DFT results

With LDA, we obtain for H/I-terminated Si(111) (H:I = 2:1, ε = +1%) an energy of grafting of -0.277 eV per site, an ionization potential of 5.06 eV and an electron affinity (EA) of 4.65 eV.